Simulation summary

[HSE06] BaNiSnGe2 [I4mm], (1 0 0) surface plane, 6.9 Å film: vacuum work function = 3.55 eV